We ran DFT-HSE06 on the (111) facet of dicesium cerium hexachloride (Cs₂CeCl₆) [#225] (12.2 Å film) and found that its calculated smallest direct gap is 3.517 eV. When BiCs₄Na₄Sb₃Tl₄ [#160] is calculated with DFT-HSE06, the hole mass (harmonic mean over directions) is 0.419 m_e and the energy of mixing from CsNaTlBi and CsNaTlSb in the R3m structure is 0.427 meV/atom.